First-principles data

[DFT (r2SCAN)] GeSi3 (P-4m2), Cu(Ge) defect, atomically ordered alloy: minimum Cu–Si interatomic distance in charge state 0 = 2.30 Å, Δr(Cu) from the lattice site, q = 0 = 0.01 Å, minimum Cu–Si interatomic distance in charge state -1 = 2.26 Å, Δr(Cu) from the lattice site, q = -1 = 0.07 Å, minimum Cu–Si interatomic distance in charge state -2 = 2.25 Å, Δr(Cu) from the lattice site, q = -2 = 0.04 Å
[DD-RSH-CAM] zinc-blende SiC, Cu(C) defect: minimum Cu–Si interatomic distance in charge state 0 = 2.11 Å, Δr(Cu) from the lattice site, q = 0 = 0.25 Å